PET-MAD-S 1.6 (machine-learned potential) run on Pt2GeSi2 [P21/m], (010) surface, 5.4 Å film finished: specific surface energy = 1.3 J/m²
SCAN+rVV10 run on (11-20)-oriented InGaAl3Sb5 surface [R3m], 4.4 Å film (remark: doubtful: it includes the strain energy of another functional's geometry) finished: specific surface energy = 0.6 J/m²
r2SCAN meta-GGA run on (100)-oriented Ir2Pt surface [I4/mmm], 9.6 Å film finished: specific surface energy = 2.7 J/m²
r²SCAN+D3(BJ)-ATM+SOC run on (001)-oriented SrBiBS4 surface [C2/m], 14.6 Å film (remark: doubtful: it includes the strain energy of another functional's geometry) finished: specific surface energy = 0.2 J/m²